Computed values

α-quartz SiO2, F interstitial defect, C1 geometry, q = -1 by r²SCAN → F-Si bond distance at the defect site 1.714 Å, total magnetic moment (spin contribution) 0 μ_B